DFT results

clean Cu(111) surface versus an a-SiO2 surface with 4.1 OH groups per nm², initial uptake of bis(cyclopentadienyl)cobalt after the inhibitor butanethiol (100 Pa; a layer with a one-molecule gap in each cell wherever it stays), precursor at 10 Pa by transition-state theory on r²SCAN+rVV10 (no better than guessing on published processes) (remark: this method missed its lab check on sticking probabilities; first steps on ideal surfaces, not a film's selectivity; one patch of a glass that a learned potential made; the slab has a lower form; this approach missed its lab check on selectivity; uptake on Cu(111) is rough) -> log10[uptake rate on Cu(111) / uptake rate on SiO2] at 150 °C -17.7, log10[uptake rate on Cu(111) / uptake rate on SiO2] at 250 °C -14.8